hybrid DFT (HSE06) run on F1 Mn1 N4 Zn4 in #82 finished: calculated smallest direct gap = 2.36 eV
r2SCAN+rVV10 run on Ca2 I6 Th1 in #164 finished: formation energy from the elements = -1.6 eV per atom